Computed values

1. Hf2MoPd [Fm-3m], (110) surface, 11.5 Å film: DFT-HSE06 density of states within about 0.2 eV of the Fermi level 0.559 states/eV per atom
2. CoNi$_3$Cu$_2$, thin film exposing the (0001) face, ≈12 Å thick, Ni → Ru substitution at the outermost Ni sites: DFT-r2SCAN (remark: doubtful) density of states within about 0.2 eV of the Fermi level 0.825 states/eV per atom
3. (001)-oriented Co$_2$Ag$_2$Cu surface [C2/m, No. 12], 5.5 Å slab: HSE12s density of states within about 0.2 eV of the Fermi level 0.277 states/eV per atom, spin polarisation near the Fermi level 2.33 %, largest spin moment on one atom 2.360 μB
4. (101)-oriented Zr$_5$Mo surface [P4/mmm, No. 123], 9.5 Å slab: DFT (LDA) density of states within about 0.2 eV of the Fermi level 1.523 states/eV per atom
5. (010)-oriented Hf$_2$Co$_4$Ga$_3$ surface [C2/m, No. 12], 4.3 Å slab: DFT-PBEsol density of states within about 0.2 eV of the Fermi level 0.719 states/eV per atom, largest spin moment on one atom 0.000 μB
6. LaRhNiSnSb [P4/nmm]: SG4 (remark: doubtful) density of states within about 0.2 eV of the Fermi level 0.668 states/eV per atom
7. (110)-oriented Ti$_5$Te$_4$ surface [I4/m, No. 87], 7.1 Å slab: DFT-r2SCAN density of states within about 0.2 eV of the Fermi level 0.729 states/eV per atom
8. In$_4$SbTe$_3$ [I4/mmm, No. 139]: r2SCAN+SOC density of states within about 0.2 eV of the Fermi level 0.341 states/eV per atom